Calculated properties

crystal	space group	method	formation energy [eV/atom]
Yb2Cu3(TeO3)4Cl4	P-1	r2SCAN+U+rVV10	-1.60
LiNpCu2P2	P-3m1, #164	r2SCAN meta-GGA	-0.83
Ti4Mo3Ir	Pmmm	r2SCAN meta-GGA	-0.34
CsSnH	P21/m	r2SCAN+rVV10	-0.31